Simulation summary

| Compound | Space group | Case | experiment | Method | Mean electron mass [electron masses] |
|---|---|---|---|---|---|
| 4H-SiC | P63mc | +1.6% biaxial strain in the (11-20) plane | unstrained SiC (4H, P63mc): electron mass = 0.36 m_e (300 K) | GGA-PBE | 0.35 |
| CuBiF4 | R-3m | at 7.5 GPa | - | GGA-PBE | 1.02 |